With LDA, we obtain for ordered TiTa₀.₅Nb₀.₅Si₄ [Pm] (remark: doubtful: it includes the strain energy of another functional's geometry) a ΔH_mix relative to TiNbSi₄ (P21/m) and TiTaSi₄ (P21/m) of -0.377 meV/atom.